Simulation summary

## Mo at the Cu(111)/Ru(0001) coincidence interface, in place of the most compressed Cu, solute density 1 per 0.72 nm², commensurate at 13:12 surface cells, rotated through 16.1°, Ru lattice strained by -2.7% and -2.7%
r2SCAN results
remark: not checked against measurements; an idealized interface, with no sites tried inside the Ru
energy change on moving the solute from a substitutional site in bulk Cu to the segregation site: -0.17 eV

## solute Ni atom at the [001] symmetric tilt CSL boundary Σ17(410) in fcc Cu, solute swapped for a Cu atom 2.2 Å from the plane of the boundary, one per 0.79 nm² of boundary area
r2SCAN results
remark: this method missed its lab check
energy change on moving the solute from a substitutional site in bulk Cu to the segregation site: 0.05 eV

## arsenic at the coincidence-lattice interface of copper (111) with the (0001) face of β-phase Si3N4, 1 solute per 0.50 nm², 9:1 surface unit cell match, twist angle 0°, Si3N4 strain -0.3% and -0.3%
RPBE results
remark: not checked against measurements; an idealized interface, with no sites tried inside the Si3N4
minimum segregation energy over all sites, relative to a substitutional site in bulk Cu (negative if bound): -0.48 eV

## Ir at the coincidence-site-lattice interface Cu(111)/bcc Ta(110), 0.78 nm² of interface per solute atom, supercell with 14:10 surface cells, rotation angle 10.2°, in-plane strains in Ta of 3.1% and -2.7%
RPBE results
remark: not checked against measurements; an idealized interface, with no sites tried inside the Ta
minimum segregation energy over all sites, relative to a substitutional site in bulk Cu (negative if bound): -1.12 eV

## V at the Cu/TiN coincidence phase boundary with (111) planes facing each other and N-terminated TiN, 1 solute per 0.66 nm², 4:3 surface unit cell match, twist angle 30°, TiN strain -2.4% and -2.4%
PBEsol results
remark: not checked against measurements; an idealized interface, with no sites tried inside the TiN; the two sides sheared, so it depends on the coverage
minimum segregation energy over all sites, relative to a substitutional site in bulk Cu (negative if bound): -2.48 eV

## In at the coherent interface of Cu(111) with two sheets of h-BN, one solute atom per 0.66 nm², matched at 1:1 surface cells, rotated by 0°, BN strained by 0.7% and 0.7%
r2SCAN+rVV10 results
remark: not checked against measurements; an idealized interface, with no sites tried inside the BN
minimum segregation energy over all sites, relative to a substitutional site in bulk Cu (negative if bound): -0.89 eV

## F at the Cu/rock-salt TaN coincidence interface (Cu(111) ∥ TaN(111), Ta-terminated), solute on the most open Cu site, one per 0.72 nm², 13:9 cell match, 13.9° rotation, TaN strain -2.3% and -2.3%
r2SCAN results
remark: not checked against measurements; an idealized interface, with no sites tried inside the TaN; the partner has distorted; the solute relaxes over 1 Å off that site
energy change on moving the solute from a substitutional site in bulk Cu to the segregation site: -1.06 eV

## Hf at the coincidence interface of Cu(111) with O-terminated α-quartz SiO2(0001), one solute atom per 0.66 nm², matched at 4:1 surface cells, rotated by 0°, SiO2 strained by 2.8% and 2.8%
RPBE results
remark: not checked against measurements; an idealized interface, with no sites tried inside the SiO2; may depend strongly on the coverage
minimum segregation energy over all sites, relative to a substitutional site in bulk Cu (negative if bound): -3.88 eV

## S at the Cu(111)/W(110) coincidence interface, 1.11 nm² of interface per solute atom, supercell with 10:8 surface cells, rotation angle 5.3°, in-plane strains in W of -0.3% and -2.3%
PBEsol results
remark: not checked against measurements; an idealized interface, with no sites tried inside the W
minimum segregation energy over all sites, relative to a substitutional site in bulk Cu (negative if bound): -0.60 eV

## Ta at the coincidence interface of Cu(111) with Ta-terminated trigonal Ta2N(0001), solute on the most open Cu site, one per 0.72 nm², 13:9 cell match, 13.9° rotation, Ta2N strain -1.2% and -1.2%
r2SCAN results
remark: not checked against measurements; an idealized interface, with no sites tried inside the Ta2N
energy change on moving the solute from a substitutional site in bulk Cu to the segregation site: -0.71 eV

## Ni at the coincidence interface of Cu(111) with C-terminated 3C-SiC(-1-1-1), one solute atom per 0.72 nm², matched at 13:9 surface cells, rotated by 13.9°, SiC strained by -1.4% and -1.4%
RPBE results
remark: not checked against measurements; an idealized interface, with no sites tried inside the SiC
minimum segregation energy over all sites, relative to a substitutional site in bulk Cu (negative if bound): -0.02 eV